Simulation summary

At the r²SCAN level, the (001) surface of alpha-MgH2 in P42/mnm (18.0 Å film) shows an ionization energy of 5.7 eV.

According to LDA, an isolated sheet of boron nitride has an ionization energy of 6.1 eV.

According to LDA, the (010) surface of Mg4Se3Te in Cm (10.8 Å film) has an ionization energy of 6.2 eV.

At the LDA level, an isolated sheet of alpha-molybdenum(III) chloride in C2/m, monoclinic (1-layer slab) shows an ionization energy of 5.4 eV.

According to PBE0@PBE, the (100) surface of Ga3As2P in I-4m2 (10.0 Å film) has an ionization energy of 5.8 eV.

At the LDA level, an isolated sheet of monoclinic ZrHfS2Se2 in Cm, monoclinic (number of layers: 3) (remark: doubtful) shows an ionization energy of 5.9 eV.

According to AM05, the (11-20) surface of CuNbO3 in R-3c (5.1 Å film) has an ionization energy of 5.6 eV.

According to HSE, a (010) slab of monoclinic Ga3InAsPSb2 in Cm, monoclinic (film thickness 10.5 Å) has an ionization energy of 5.2 eV.

According to HSEsol, the (110) surface of Hg2SeTe in Pmc21 (3.9 Å film) has an ionization energy of 5.6 eV.

At the GGA-PBEsol level, a (001) slab of paratellurite (tellurium(IV) oxide) (film thickness 5.6 Å) shows an ionization energy of 5.9 eV.

According to HSE, a neutral Ge antisite on the P site in a sheet of MnP2GeSe6 (30-atom simulation cell) has an ionization energy of 5.9 eV.

At the LDA level, a (001) surface slab of lead monosulfide (thickness ≈ 15 Å) shows an ionization energy of 4.4 eV.

At the GGA-PBEsol level, the (010) surface of GeSi2N4 in P21/m (5.9 Å film) shows an ionization energy of 6.2 eV.

At the r²SCAN level, a (10-11) slab of β-quartz beryllium difluoride (film thickness 10.0 Å) shows an ionization energy of 9.3 eV.

According to HSE06@PBE, the (001) surface of Si in C2/m (20.4 Å film, hydrogen-capped) has an ionization energy of 4.9 eV.

According to PBEsol+D3(BJ), the (110) surface of chalcopyrite AgInSe2 in I-42d (6.6 Å film) has an ionization energy of 5.7 eV.

According to revPBE+D3(BJ), an isolated sheet of BiSbTe3 has an ionization energy of 5.1 eV.

According to rev-vdW-DF2, an isolated sheet of monoclinic Sn2Ge2SeTe3 in Pm, monoclinic (number of layers: 2) (remark: doubtful) has an ionization energy of 3.9 eV.

At the GGA-PBE level, the (001) surface of rutile HfO2 in P42/mnm (8.0 Å film) shows an ionization energy of 5.2 eV.

According to HSE, a (001) slab of cubic magnesium monoxide in Fm-3m, cubic (film thickness 4.2 Å) has an ionization energy of 6.4 eV. Experimentally, MgO (Fm-3m) has an ionisation energy of 9.1 eV (UPS).

According to HSE, a (010) surface slab of KO3Cl (thickness ≈ 11 Å) has an ionization energy of 7.8 eV.

According to AM05, a (11-20) slab of trigonal ordered Mg0.5Zn0.5Se in P3m1, trigonal (film thickness 8.2 Å) has an ionization energy of 6.1 eV.

According to PBE+U, a (100) slab of tetragonal Zn2CdS3 in I-4m2, tetragonal (film thickness 3.9 Å) has an ionization energy of 6.1 eV.

At the WC level, a (110) slab of tetragonal ordered Sc0.5In0.5N in P4/mmm, tetragonal (film thickness 4.6 Å) shows an ionization energy of 3.8 eV.

According to GGA-PBEsol, a (010) slab of orthorhombic ditantalum pentoxide in Pmmn, orthorhombic (film thickness 19.7 Å) has an ionization energy of 5.7 eV.

At the rev-vdW-DF2 level, an isolated sheet of orthorhombic tungsten dioxydifluoride in Pmc21, orthorhombic (number of layers: 2) shows an ionization energy of 9.0 eV.

According to BLYP, the (10-10) surface of wurtzite AlN in P63mc (13.6 Å film) has an ionization energy of 5.3 eV. Experimentally, AlN (P63mc) has an ionisation energy of 9.5 eV (air-exposed epitaxial film, unchanged after sputter and anneal, synchrotron ARUPS).

At the r²SCAN level, the (001) surface of scheelite SrWO4 in I41/a (8.9 Å film) shows an ionization energy of 7.6 eV.

According to GGA-PBEsol, a (11-20) slab of trigonal Sn3SeTe2 in P-3m1, trigonal (film thickness 8.9 Å) has an ionization energy of 4.5 eV.

According to r²SCAN, a (010) slab of monoclinic ordered Sn0.5Ge0.5Te in Cm, monoclinic (film thickness 10.7 Å) has an ionization energy of 4.9 eV.

At the r²SCAN level, a (111) slab of vacancy-ordered double perovskite dicesium tin hexaiodide (film thickness 6.7 Å) shows an ionization energy of 5.9 eV. As measured, Cs2SnI6 (Fm-3m) has an ionisation energy of 5.92 eV (approximate value, X-ray photoelectron spectroscopy).

According to GGA-PBEsol, the neutral Te vacancy (site 1 of 3) in a sheet of ordered Bi2Se0.5Te2.5 (20-atom simulation cell) (remark: doubtful) has an ionization energy of 4.9 eV.